First-principles data

* C10H14O3 (P21): r2SCAN+rVV10 VB1–VB2 splitting 0.00 eV
* Ti4Fe (I4/m): r2SCAN magnetic moment 0.1 Bohr magnetons per atom
* TiPd4Pt (Cmmm): r2SCAN shear modulus μ 78.3 GPa, Young's modulus 208 GPa, Poisson's ratio 0.33, calculated density 12.4 g/cm^3, bulk modulus B 200 GPa, universal anisotropy index A^U 0.64
* Sr4Pd3Bi8 (P-4m2): r2SCAN+rVV10 DOS(E_F) 0.59 per eV per atom
* CrSnS3 (R-3): r2SCAN+rVV10 shifted to the HSE06 gap calculated offset of the absorption onset above the band gap 0.56 eV, energy at which direct absorption first reaches 10 per micrometre 2.30 eV, direct optical absorption coefficient α at λ = 589 nm 3.4 per μm, ideal PCE at 0.5 μm absorber thickness (direct transitions only) 18.1 %
* Y3Os (Pnma): r2SCAN cell volume per atom 27 A^3/atom
* K2Al2Si3O10 (Fdd2): HSE06 calculated minimum vertical gap between the valence and conduction bands 6.54 eV, calculated band gap including spin-orbit coupling 6.54 eV
* NiRh4Zn2Sn (P4/mmm): r2SCAN ħω_p 3.99 eV, rms electron group velocity at E_F 6.44 ×10⁵ m/s, product of electrical resistivity ρ and carrier mean free path λ 22.7 ×10⁻¹⁶ Ω m², minimum plasma energy ħω_p 3.84 eV, Drude plasma energy (maximum over directions) 4.06 eV, ρλ product along the best axis 20.9 ×10⁻¹⁶ Ω m²
* ordered Mg0.5Zn1.5Hf (P4/mmm): r2SCAN shear modulus μ 42.8 GPa, Young's modulus 111 GPa, Poisson's ratio 0.30, calculated density 9.14 g/cm^3, bulk modulus B 91.5 GPa, universal anisotropy index A^U 2.2
* LaNbB4 (P6/mmm): r2SCAN avg. Bader vol. (La) 18.6 Å³, avg. Bader vol. (Nb) 11.5 Å³, avg. Bader vol. (B) 9.3 Å³
* Rb2NpPu2Se6 (C2/m): r2SCAN+rVV10 magnetic moment 1.2 Bohr magnetons per atom
* ZnV3O(PO4)3 (P21/m): r2SCAN+U formation energy from the elements -2.4 eV atom⁻¹